Al2Fe2N [#115] was studied in r2SCAN, where its calculated E_g equals 0.0 eV.
The (10-14) surface of Al2MnNiO6 [#146] was studied in r2SCAN+U, where its surface energy γ equals 1.8 J m-2.